Relaxed structures from a DFT study of an O vacancy near the interface of amorphous Y2O3 on amorphous SiO2

They can include metastable forms and reference structures, such as a clean host or a free molecule. Learned potentials proposed many of the starting structures, and made any amorphous part.

A periodic cell (O259Si70Y80, charge +1, net moment 1 μB), relaxed in HSE06:
409
Lattice="11 11 0 -11 11 0 0 0 24.2653" pbc="T T T"
Y -9.804 11.943 0
Y 1.198 11.95 0.008
Si 1.232 5.897 0.169
Si 1.228 16.897 0.162
Y -1.953 6.688 0.423
Y -1.961 17.684 0.404
O -0.616 2.274 0.529
O -0.229 5.284 0.525
Y -3.708 9.638 0.496
Y 7.281 9.637 0.494
O -0.611 13.284 0.541
O -0.235 16.291 0.518
Si -6.738 11.878 0.626
Si 4.251 11.879 0.639
O 1.282 7.434 0.711
O -4.049 7.545 0.667
O 6.939 7.545 0.671
O 1.287 18.433 0.706
O 2.385 5.166 1.04
O -2.296 11.263 1.024
O 8.697 11.259 1.015
O 2.373 16.161 1.041
Y 5.114 6.659 1.149
O -5.343 11.25 1.08
O 5.637 11.239 1.106
Y -5.871 6.666 1.158
O -5.491 15.554 1.216
O 5.51 15.559 1.22
O -1.861 19.569 1.44
O -1.857 8.57 1.465
O -7.168 8.357 1.705
O 3.831 8.362 1.695
O -7.725 12.579 1.738
O 3.255 12.586 1.737
O 7.926 14.048 1.687
O -3.072 14.05 1.689
O -10.231 11.085 1.908
O 0.764 11.087 1.912
Y -7.256 14.732 2.086
Y 3.738 14.738 2.083
Y -0.958 3.94 2.242
O -2.389 5.804 2.319
Y -0.951 14.953 2.257
O -2.391 16.808 2.307
O -4.146 9.642 2.64
O 6.864 9.646 2.644
Y -3.876 12.079 2.655
Y 7.126 12.08 2.656
Y 2.072 7.086 2.823
Y -0.865 9.984 2.789
Y 2.076 18.071 2.825
Y -0.864 20.973 2.772
Y -3.354 7.709 3.137
Y 7.641 7.702 3.118
O -5.455 13.671 3.111
O 5.535 13.666 3.103
Y -4.083 4.408 3.204
Y -4.08 15.415 3.197
O -5.112 6.43 3.288
O 5.881 6.433 3.273
O 0.46 2.857 3.542
Y -9.139 12.074 3.463
Y 1.838 12.087 3.471
O 3.31 5.199 3.643
Y -6.21 9.426 3.636
Y 4.786 9.439 3.61
O 0.44 13.855 3.563
O 0.736 8.642 3.745
O 3.306 16.188 3.653
O 0.736 19.636 3.74
O 0.524 5.777 3.817
O 0.519 16.762 3.813
O -2.137 11.509 3.967
O 8.868 11.5 3.965
O -2.225 3.786 4.346
O -7.702 10.742 4.429
O 3.304 10.76 4.409
O -2.216 14.82 4.354
O -1.971 19.737 4.432
O -7.628 7.92 4.474
O 3.376 7.937 4.462
O -1.971 8.743 4.459
O -4.959 11.363 4.491
O 6.053 11.366 4.494
O -8.055 13.542 4.873
O 2.919 13.542 4.89
Y 1.677 4.357 5
Y -0.537 7.227 5.005
Y 1.661 15.35 5.035
Y -0.546 18.217 4.99
Y -1.036 2.047 5.08
Y 4.572 6.202 5.149
Y -1.056 13.059 5.111
O -4.705 8.377 5.243
O 6.279 8.366 5.237
Y -5.922 13.192 5.181
Y 5.041 13.17 5.164
Y 4.569 17.186 5.164
O -10.329 11.384 5.3
O 0.655 11.373 5.301
Y -9.034 9.36 5.44
Y 1.974 9.38 5.433
Y -3.422 10.227 5.378
Y 7.578 10.197 5.361
O -5 15.316 5.376
O 6.01 15.281 5.392
O -1.769 6.203 6.439
O -1.833 17.27 6.429
O 0.493 3.028 6.517
Y -3.044 4.447 6.525
O 2.922 5.494 6.499
O 0.465 14.021 6.544
Y -3.056 15.47 6.511
O 2.951 16.462 6.515
O -2.733 13.183 6.609
O 0.698 18.898 6.647
O 0.695 7.935 6.66
Y -8.88 12.448 6.739
O 8.424 13.215 6.69
Y 2.093 12.452 6.763
O -6.706 12.543 7.188
O 4.3 12.493 7.175
O -6.83 8.189 7.401
O 4.147 8.202 7.395
O -4.355 10.443 7.441
O 6.675 10.435 7.432
Y -4.64 7.979 7.471
Y 6.324 7.977 7.464
O -8.835 10.406 7.54
O 2.157 10.39 7.535
O -4.304 5.869 7.953
Y 2.333 7.032 7.958
O -4.354 16.87 7.954
Y 2.343 18.005 7.98
Y 0.057 9.943 8.343
Y -1.039 6.709 8.426
O -2.01 8.849 8.401
Y -6.652 10.269 8.406
Y 4.327 10.295 8.41
Y -3.343 12.191 8.398
Y 7.691 12.175 8.407
Y -1.018 17.725 8.395
O -1.966 19.905 8.431
Y 0.088 20.954 8.387
Y -0.107 3.228 8.527
Y -0.113 14.243 8.632
O -1.947 15.489 8.603
O -1.91 4.494 8.671
O 0.833 16.321 8.729
O 0.848 5.277 8.798
Y 4.294 13.866 8.839
O -1.104 12.121 8.923
O 2.113 13.201 8.942
Y -6.716 13.882 8.872
O -1.069 1.174 9.024
O 2.042 2.238 8.991
O 0.591 8.093 9.232
O 0.616 19.1 9.208
O 6.522 13.886 9.304
O -4.51 13.898 9.356
O -5.128 8.737 9.512
O 5.856 8.737 9.512
Y -3.762 4.934 9.831
Y -3.75 15.945 9.818
O -6.419 12.067 9.919
O 4.603 12.067 9.922
O 2.799 7 10.29
Y -3.165 9.082 10.295
Y 7.83 9.059 10.284
O -7.75 9.706 10.333
O -2.39 17.852 10.345
O 2.785 17.96 10.296
O -2.395 6.859 10.366
O 3.243 9.732 10.364
O -10.292 10.59 10.432
O 0.713 10.639 10.355
O -3.266 11.246 10.47
O 7.723 11.23 10.475
O 3.631 15.124 10.625
O 3.636 4.149 10.659
Y 1.716 5.265 10.713
Y 1.643 16.174 10.691
Y -8.442 11.766 10.83
Y 2.551 11.811 10.85
O 0.159 14.381 10.93
O -5.482 5.967 11.06
O 5.537 5.965 11.094
Y -6.41 8.039 11.144
Y 1.349 8.647 11.127
Y -1.106 11.744 11.091
Y 9.85 11.662 11.14
Y 1.353 19.559 11.137
Y 4.602 8.06 11.17
O -0.02 6.417 11.517
Y -4.843 12.568 11.503
Y 6.152 12.558 11.489
O -0.014 17.478 11.489
O -1.25 9.463 11.615
O -1.291 20.422 11.629
Si -1.606 6.382 11.71
Si 4.684 15.741 11.726
Si -1.597 17.372 11.691
Si 4.699 4.749 11.768
O -2.282 4.889 11.879
O -2.254 15.879 11.856
O -2.706 13.286 12.067
O 8.344 13.282 12.087
O 5.738 14.599 12.083
O 0.74 1.671 12.164
O -5.314 14.576 12.172
O -4.563 9.034 12.372
O 6.43 9.044 12.388
O 0.863 12.446 12.408
Si 0.482 13.99 12.482
Si 0.445 3.174 12.562
O -6.914 11.928 12.566
O 4.148 11.961 12.572
O -7.917 8.398 12.811
O 3.075 8.413 12.822
Si -2.339 3.608 12.916
Si -2.283 14.588 12.891
O 1.647 15.056 12.935
O 3.731 16.402 12.943
O 1.686 4.085 13.046
O 3.733 5.459 12.959
O -2.039 7.338 12.963
O -2.055 18.297 12.963
Si -1.454 8.856 13.092
Si -1.47 19.809 13.106
O -0.778 14.327 13.43
O -0.818 3.445 13.501
O 0.043 8.731 13.721
O 0.032 19.691 13.725
Si -4.113 9.711 13.766
Si 6.888 9.708 13.788
O -2.473 9.851 13.849
O -4.773 11.249 13.813
O 6.258 11.257 13.847
Si 2.404 16.186 13.849
Si 2.444 5.266 13.915
O 8.532 9.823 13.871
O 1.383 6.492 14.028
Si -6.424 11.474 14.013
Si 4.604 11.499 14.027
O 1.372 17.442 13.999
O -3.17 15.048 14.135
O -3.25 4.018 14.15
Si -7.541 8.61 14.352
Si 3.46 8.639 14.36
O -6.911 10.06 14.567
O 4.117 10.076 14.559
Si 0.857 7.827 14.813
Si 0.854 18.767 14.801
O -6.541 7.467 14.942
O 4.441 7.479 14.955
O -4.432 8.9 15.132
O 6.566 8.883 15.144
O -4.167 6.292 15.193
O -6.871 12.527 15.151
O 4.137 12.54 15.168
O -4.195 17.269 15.197
O 2.135 8.648 15.292
O 2.132 19.591 15.28
O 2.71 4.82 15.425
O 2.68 15.739 15.359
Si -3.669 4.796 15.489
Si -3.649 15.783 15.472
Si -5.09 7.524 15.668
Si 5.899 7.51 15.677
O 0.109 4.249 15.991
O 0.088 15.215 15.965
O -0.054 7.584 16.104
O -4.871 14.921 16.059
O 6.098 14.975 16.104
O -0.049 18.533 16.103
O 1.99 2.58 16.411
Si 1.639 15.123 16.437
Si 1.661 4.145 16.464
O -2.402 4.806 16.506
O 1.979 13.561 16.465
O -2.407 15.809 16.521
Si -7.641 12.753 16.553
Si 3.36 12.751 16.572
O -1.603 2.307 16.847
O -1.625 13.298 16.843
Si -1.163 3.858 16.925
Si -1.172 14.845 16.918
O -5.212 7.477 17.298
O 5.783 7.464 17.307
O -8.139 11.41 17.284
O 2.884 11.393 17.29
O -4.126 12.677 17.301
O 6.885 12.711 17.291
O -6.634 13.634 17.449
Si -5.079 14.007 17.356
Si 5.913 14.026 17.381
O 4.366 13.629 17.475
Si -0.42 7.915 17.643
Si -0.422 18.898 17.635
O -1.919 19.489 17.634
O -1.928 8.476 17.659
O 1.733 15.915 17.85
O 1.749 4.879 17.904
Si -2.609 12.555 17.895
Si 8.397 12.569 17.892
O -6.829 9.342 17.976
O 4.166 9.322 18.003
O -4.21 9.712 18.108
O 6.789 9.704 18.1
O -2.057 11.066 18.121
O 8.934 11.073 18.112
Si -5.425 8.683 18.368
Si 5.579 8.672 18.377
O 0.513 8.973 18.435
O -0.658 15.053 18.45
O 0.522 19.952 18.421
O -0.673 4.069 18.463
O -0.295 6.558 18.462
Si -2.665 9.632 18.506
Si 8.337 9.633 18.492
O -0.328 17.552 18.478
Si -7.565 10.644 18.57
Si 3.442 10.635 18.586
O -4.646 14.849 18.669
O 6.352 14.856 18.698
Si 0.434 5.181 18.834
Si 0.435 16.181 18.813
O 4.491 11.64 19.286
O -6.526 11.655 19.272
O -2.632 13.297 19.336
O 8.376 13.305 19.336
O -8.621 10.157 19.683
O 2.377 10.167 19.699
Si 1.09 9.228 19.932
Si -3.834 14.205 19.918
Si 7.177 14.207 19.934
Si 1.096 20.213 19.919
O -5.407 8.433 19.972
O 5.613 8.431 19.981
O -2.522 9.271 20.086
O 8.484 9.265 20.072
O 0.885 16.23 20.347
O 0.858 5.24 20.372
O 1.379 7.829 20.717
Si -6.005 12.132 20.716
Si 5.01 12.127 20.728
O -4.864 13.268 20.723
O 6.154 13.26 20.736
O 1.389 18.818 20.707
O 0.044 10.068 20.845
O 0.053 21.058 20.832
O -3.25 4.371 20.868
O -3.264 15.371 20.852
O 3.273 6.039 21.036
O 3.286 17.031 21.044
Si 1.697 6.316 21.244
Si 1.708 17.304 21.236
O -2.625 6.899 21.334
O -2.633 17.892 21.317
Si -5.535 9.211 21.419
Si 5.479 9.209 21.427
O -5.343 10.822 21.352
O 5.673 10.82 21.37
Si -2.707 8.503 21.474
Si 8.301 8.495 21.461
O -7.246 12.772 21.517
O 3.769 12.772 21.523
O -5.126 6.073 21.63
O 5.863 6.073 21.617
Si -3.576 5.652 21.791
Si -3.587 16.649 21.776
Si 4.372 5.781 22.196
O -6.816 8.845 22.215
O 4.195 8.848 22.22
O -4.1 8.884 22.233
O 6.917 8.88 22.235
Si 4.383 16.779 22.207
Si -0.316 10.034 22.428
Si -0.309 21.023 22.415
O -6.595 15.17 22.515
O 4.422 15.167 22.529
O -1.567 8.946 22.572
O -1.55 19.925 22.553
O 1.315 6.093 22.79
Si -7.349 13.756 22.8
Si 3.661 13.754 22.806
O 1.315 17.083 22.781
O 10.18 11.446 23.033
O -0.814 11.459 23.044
O -3.232 5.266 23.316
O 0.991 9.774 23.282
O -2.986 12.88 23.333
O 8.008 12.878 23.328
O -3.244 16.266 23.302
O 0.997 20.774 23.274
O 2.223 2.716 23.441
O 2.228 13.719 23.438
O 4.04 6.608 23.516
O 4.047 17.606 23.526
Y -8.135 8.723 23.924
Y 2.86 8.726 23.919
O -6.254 13.167 23.933
O 4.749 13.162 23.945
O -7.722 10.897 24.117
O 3.274 10.899 24.119
Y -4.204 14.412 24.112
Y 6.794 14.414 24.113
Si -1.753 12.342 24.169
Si 9.241 12.333 24.156

A periodic cell (O259Si70Y80), relaxed in HSE06:
409
Lattice="11 11 0 -11 11 0 0 0 24.2653" pbc="T T T"
Y -9.799 11.949 0.012
Y 1.2 11.95 0.006
Si 1.227 5.883 0.155
Si 1.23 16.887 0.167
Y -1.961 6.69 0.429
Y -1.96 17.69 0.428
O -0.605 2.281 0.543
O -0.239 5.29 0.523
Y -3.712 9.642 0.494
Y 7.29 9.643 0.494
O -0.608 13.281 0.539
O -0.236 16.291 0.529
Si -6.741 11.89 0.627
Si 4.26 11.89 0.628
O 1.293 7.423 0.69
O -4.055 7.547 0.66
O 6.948 7.548 0.654
O 1.295 18.425 0.703
O 2.369 5.144 1.036
O -2.299 11.267 1.017
O 8.704 11.267 1.021
O 2.374 16.147 1.044
O -5.341 11.27 1.076
O 5.659 11.267 1.078
Y -5.874 6.667 1.163
Y 5.128 6.67 1.157
O -5.493 15.563 1.223
O 5.509 15.561 1.228
O -1.862 8.578 1.458
O -1.861 19.577 1.46
O -7.169 8.361 1.704
O 3.829 8.36 1.698
O -7.734 12.59 1.734
O 3.268 12.591 1.734
O -3.072 14.058 1.694
O 7.934 14.061 1.697
O -10.226 11.087 1.916
O 0.773 11.085 1.909
Y -7.257 14.74 2.1
Y 3.746 14.739 2.11
Y -0.943 3.963 2.277
O -2.386 5.825 2.336
Y -0.95 14.958 2.272
O -2.39 16.823 2.332
O -4.157 9.649 2.628
O 6.845 9.647 2.627
Y -3.875 12.084 2.659
Y 7.128 12.085 2.658
Y 2.072 7.072 2.819
Y -0.863 9.987 2.788
Y 2.075 18.075 2.829
Y -0.863 20.987 2.789
Y -3.363 7.724 3.145
Y 7.638 7.723 3.147
O -5.458 13.674 3.114
O 5.55 13.674 3.114
Y -4.074 4.421 3.215
Y -4.08 15.421 3.21
O -5.115 6.439 3.289
O 5.882 6.442 3.284
Y -9.148 12.085 3.476
Y 1.85 12.086 3.469
O 0.451 2.854 3.569
Y -6.21 9.434 3.642
Y 4.789 9.435 3.638
O 0.448 13.854 3.56
O 3.302 5.2 3.653
O 0.728 8.626 3.727
O 3.306 16.204 3.658
O 0.732 19.634 3.735
O 0.513 5.752 3.8
O 0.518 16.758 3.81
O -2.137 11.511 3.96
O 8.867 11.515 3.963
O -2.215 14.81 4.349
O -2.208 3.813 4.358
O -7.705 10.75 4.423
O 3.293 10.749 4.415
O -7.629 7.928 4.473
O 3.367 7.928 4.463
O -1.971 8.758 4.454
O -4.956 11.364 4.491
O 6.045 11.363 4.488
O -1.97 19.761 4.454
O -8.066 13.549 4.886
O 2.942 13.55 4.872
Y 1.665 4.354 5.034
Y -0.554 7.211 4.982
Y 1.665 15.351 5.035
Y -0.551 18.218 4.985
Y -1.048 2.054 5.114
Y -1.049 13.055 5.109
Y 4.565 6.201 5.167
O -4.704 8.391 5.236
O 6.294 8.392 5.235
Y -5.933 13.186 5.185
Y 5.072 13.186 5.183
Y 4.568 17.198 5.175
O -10.344 11.379 5.299
O 0.651 11.37 5.286
Y -9.039 9.367 5.439
Y 1.955 9.368 5.428
Y -3.418 10.238 5.391
Y 7.582 10.24 5.391
O -5.001 15.31 5.381
O 6.009 15.306 5.386
O -1.815 6.242 6.425
O -1.828 17.248 6.414
Y -3.049 4.455 6.535
O 2.935 5.484 6.506
O 0.473 14.016 6.537
Y -3.059 15.458 6.525
O 2.946 16.466 6.512
O 0.47 3.027 6.563
O 0.691 7.893 6.628
O -2.728 13.162 6.598
O 8.286 13.159 6.609
O 0.693 18.898 6.633
Y 2.107 12.449 6.753
Y -8.899 12.45 6.763
O -6.71 12.52 7.179
O 4.302 12.509 7.173
O -6.832 8.185 7.394
O 4.165 8.201 7.386
O -4.365 10.443 7.442
O 6.648 10.446 7.443
Y -4.645 7.983 7.473
Y 6.347 7.991 7.472
O -8.846 10.392 7.529
O 2.152 10.388 7.517
O -4.324 5.872 7.948
Y 2.336 7.038 7.964
O -4.332 16.879 7.953
Y 2.332 18.011 7.978
Y 0.051 9.983 8.348
Y -1.024 6.729 8.399
O -2.007 8.889 8.393
Y -6.665 10.277 8.413
Y 4.335 10.296 8.411
Y -3.344 12.188 8.399
Y 7.674 12.19 8.415
Y -1.036 17.716 8.39
O -2.004 19.881 8.407
Y 0.06 20.954 8.362
Y -0.077 3.252 8.645
O -1.922 4.484 8.625
Y -0.101 14.241 8.631
O -1.943 15.484 8.606
O 0.831 16.321 8.728
O 0.846 5.325 8.763
Y 4.291 13.876 8.847
O -1.103 12.131 8.925
O 2.107 13.197 8.929
Y -6.711 13.872 8.864
O -1.085 1.159 8.972
O 2.08 2.205 8.967
O 0.595 8.129 9.198
O 0.593 19.094 9.195
O -4.496 13.903 9.315
O 6.511 13.908 9.312
O -5.13 8.736 9.514
O 5.859 8.751 9.514
Y -3.751 4.943 9.828
Y -3.755 15.943 9.825
O -6.407 12.067 9.925
O 4.603 12.079 9.922
O -2.394 6.876 10.329
O 2.8 7.04 10.269
Y -3.164 9.089 10.293
Y 7.83 9.073 10.297
O -7.754 9.704 10.339
O -2.389 17.855 10.346
O 2.778 17.969 10.283
O 3.244 9.752 10.356
O -10.298 10.584 10.372
O 0.71 10.653 10.356
O 7.724 11.233 10.475
O -3.266 11.252 10.471
O 3.657 4.203 10.582
O 3.611 15.13 10.623
Y 1.699 5.274 10.712
Y 1.634 16.188 10.695
Y -8.466 11.78 10.845
Y 2.556 11.811 10.854
O 0.158 14.386 10.932
O -5.488 5.955 11.061
O 5.553 5.998 11.087
Y -6.416 8.037 11.145
Y 1.343 8.643 11.11
Y 9.885 11.698 11.127
Y -1.107 11.752 11.097
Y 1.345 19.578 11.113
Y 4.592 8.071 11.163
O -0.022 6.504 11.479
Y -4.851 12.565 11.505
Y 6.157 12.566 11.506
O -0.015 17.487 11.498
O -1.252 9.484 11.619
O -1.274 20.441 11.633
Si 4.692 4.776 11.726
Si -1.605 6.401 11.68
Si 4.666 15.739 11.73
Si -1.599 17.384 11.695
O -2.298 4.921 11.849
O -2.258 15.891 11.866
O 8.293 13.306 12.047
O -2.708 13.294 12.065
O -5.312 14.596 12.107
O 5.678 14.582 12.128
O 0.801 1.576 12.184
Si 0.419 3.155 12.19
O -4.571 9.045 12.376
O 6.433 9.05 12.391
O 0.854 12.45 12.415
Si 0.477 13.995 12.484
O -6.882 11.925 12.569
O 4.136 11.931 12.572
O -7.924 8.39 12.814
O 3.071 8.418 12.817
Si -2.273 3.609 12.868
O 1.653 4.097 12.865
O 3.72 5.458 12.918
O -2.058 7.351 12.934
Si -2.288 14.594 12.891
O 1.641 15.057 12.941
O 3.706 16.426 12.932
O -2.056 18.317 12.961
Si -1.456 8.857 13.089
Si -1.466 19.828 13.108
O -0.747 3.399 13.335
O -0.784 14.335 13.433
O 0.033 8.716 13.729
O 0.028 19.701 13.744
Si 2.386 5.196 13.814
Si -4.112 9.707 13.775
Si 6.889 9.709 13.792
O -4.764 11.246 13.846
Si 2.392 16.194 13.849
O -2.473 9.848 13.857
O 8.531 9.833 13.875
O 6.245 11.25 13.863
O 1.364 6.458 14
Si -6.42 11.471 14.022
Si 4.589 11.478 14.029
O 1.354 17.441 14.011
O -3.157 4.031 14.133
O -3.183 15.039 14.136
Si -7.54 8.603 14.352
Si 3.453 8.619 14.358
O -6.905 10.051 14.567
O 4.1 10.062 14.578
Si 0.851 7.784 14.797
Si 0.852 18.773 14.808
O -6.541 7.458 14.944
O 4.45 7.47 14.949
O -4.424 8.877 15.133
O 6.572 8.88 15.148
O -4.176 6.262 15.196
O -6.883 12.517 15.161
O 4.113 12.53 15.159
O -4.187 17.267 15.202
O 2.674 4.726 15.319
O 2.129 8.601 15.289
O 2.137 19.584 15.287
O 2.681 15.74 15.357
Si -3.643 4.77 15.464
Si -3.654 15.777 15.473
Si -5.088 7.503 15.666
Si 5.901 7.507 15.674
O 0.081 4.209 15.942
O 0.089 15.218 15.964
O -0.054 7.545 16.099
O -4.876 14.919 16.065
O 6.129 14.913 16.052
O -0.044 18.533 16.115
Si 1.635 4.122 16.401
Si 1.64 15.129 16.435
O 1.973 2.561 16.464
O -2.411 4.791 16.526
O 1.975 13.566 16.476
O -2.409 15.798 16.522
Si -7.651 12.743 16.564
Si 3.353 12.747 16.567
O -1.616 2.285 16.842
O -1.617 13.293 16.848
Si -1.166 3.834 16.907
Si -1.169 14.841 16.917
O -5.207 7.465 17.3
O 5.785 7.462 17.307
O -8.135 11.392 17.292
O 2.87 11.393 17.288
O -4.122 12.678 17.306
O 6.878 12.677 17.307
Si -5.083 14.002 17.361
Si 5.923 14.006 17.354
O -6.633 13.619 17.458
O 4.371 13.624 17.458
Si -0.424 7.898 17.631
O -1.925 8.482 17.638
Si -0.423 18.898 17.642
O -1.922 19.484 17.637
O 1.737 4.927 17.811
O 1.733 15.925 17.847
Si -2.606 12.556 17.899
Si 8.396 12.557 17.898
O -6.829 9.324 17.984
O 4.169 9.323 17.99
O -4.208 9.704 18.105
O 6.791 9.701 18.108
O -2.058 11.066 18.131
O 8.94 11.066 18.136
O -0.641 4.046 18.435
Si -5.42 8.671 18.368
Si 5.578 8.67 18.373
O 0.512 8.954 18.427
O -0.654 15.053 18.448
O 0.515 19.955 18.433
O -0.325 6.549 18.47
Si -2.661 9.626 18.498
Si 8.338 9.626 18.5
O -0.332 17.554 18.49
Si -7.562 10.628 18.577
Si 3.436 10.629 18.577
O -4.649 14.848 18.673
O 6.357 14.855 18.664
Si 0.449 5.18 18.789
Si 0.436 16.183 18.813
O -6.518 11.636 19.278
O 4.478 11.638 19.278
O -2.626 13.307 19.337
O 8.378 13.313 19.333
O -8.616 10.144 19.694
O 2.377 10.147 19.69
Si 1.086 9.212 19.924
Si -3.834 14.209 19.92
Si 7.169 14.214 19.913
Si 1.091 20.214 19.93
O -5.398 8.431 19.974
O 5.603 8.43 19.979
O -2.514 9.255 20.076
O 8.49 9.251 20.077
O 0.906 5.224 20.321
O 0.89 16.226 20.346
O 1.367 7.817 20.717
Si -6 12.127 20.718
Si 5.003 12.13 20.715
O -4.857 13.261 20.721
O 6.144 13.266 20.71
O 1.369 18.817 20.722
O 0.048 10.064 20.837
O 0.054 21.067 20.842
O -3.27 4.379 20.854
O -3.27 15.376 20.856
O 3.287 6.06 21.038
O 3.283 17.052 21.044
Si 1.704 6.301 21.229
Si 1.701 17.303 21.241
O -2.625 6.893 21.338
O -2.624 17.891 21.341
Si -5.527 9.208 21.422
Si 5.478 9.213 21.424
O -5.338 10.821 21.363
O 5.67 10.824 21.357
Si -2.698 8.497 21.47
Si 8.304 8.495 21.472
O -7.24 12.773 21.512
O 3.765 12.775 21.513
O -5.132 6.085 21.638
O 5.87 6.081 21.641
Si -3.583 5.651 21.791
Si -3.582 16.648 21.794
Si 4.374 5.789 22.206
O -6.805 8.841 22.222
O 4.2 8.85 22.226
O -4.088 8.884 22.23
O 6.916 8.887 22.232
Si 4.375 16.788 22.208
Si -0.31 10.033 22.421
Si -0.308 21.032 22.426
O -6.603 15.175 22.507
O 4.405 15.175 22.512
O -1.556 8.941 22.564
O -1.553 19.939 22.565
O 1.308 6.053 22.77
Si -7.353 13.76 22.793
Si 3.652 13.76 22.795
O 1.311 17.065 22.784
O -0.813 11.457 23.037
O 10.188 11.456 23.042
O -3.237 5.259 23.314
O 0.998 9.777 23.276
O -2.981 12.89 23.328
O 8.021 12.891 23.334
O -3.235 16.256 23.315
O 0.998 20.775 23.283
O 2.214 2.713 23.421
O 2.218 13.716 23.42
O 4.034 6.608 23.529
O 4.037 17.607 23.532
Y -8.132 8.726 23.93
Y 2.867 8.728 23.927
O -6.26 13.177 23.93
O 4.744 13.176 23.931
O -7.717 10.902 24.118
O 3.281 10.904 24.118
Y -4.204 14.411 24.125
Y 6.798 14.414 24.129
Si -1.751 12.345 24.163
Si 9.251 12.346 24.168
